{"compound": "L12 Al3Sc(111) / about 5 Å of melt-quenched TaN / L12 Al3Sc(111) junction", "system": "lowest-energy of 3 small samples, listed bottom to top, close-packed rows parallel, both leads aligned", "method": "r2SCAN meta-GGA", "remark": "a learned potential made the glass; the film has reacted with the leads", "net QTAIM charge per unit area of the lower Al3Sc [e/nm²]": 8.2, "Bader charge per area on the TaN (positive = electron deficit) [e/nm²]": -15.8, "net Bader charge per area σ_Bader of the upper Al3Sc [e/nm²]": 7.6}